{"formula": "Lu₂BiSbO₆", "sg": "R3, no. 146", "xc": "rVV10", "formation energy per atom [eV atom⁻¹]": -2.54}
{"formula": "BaSr₂CaSe₄", "sg": "P2/m, no. 10", "xc": "rev-vdW-DF2", "formation energy per atom [eV atom⁻¹]": -2.09}
{"formula": "Ba₂SrNa", "sg": "Pmmm, no. 47", "xc": "DFT (r2SCAN)", "formation energy per atom [eV atom⁻¹]": 0.05}
{"formula": "NaLiBe2P2", "sg": "P-3m1", "xc": "PET-OMat-S (machine-learned potential)", "formation energy per atom [eV atom⁻¹]": -0.52}